First-principles data

| Formula | Symmetry | Functional | Remark | Highest Γ-point phonon frequency [cm^-1] |
|---|---|---|---|---|
| Fe3PdNi6 | P21/m | EAM (force field) | without LO-TO splitting | 278 |